Simulation summary

At the r²SCAN-D4//ωB97X-D3(BJ) level, the reactant complex of the gas-phase ligand exchange SiH(CH3)2(N(CH3)2) + AlH3 → SiH2(CH3)(N(CH3)2) + AlH2(CH3) (calculated as a singlet) (remark: not checked against measurements) shows an enthalpy change from the free reactants at 298 K of -127.3 kJ mol⁻¹.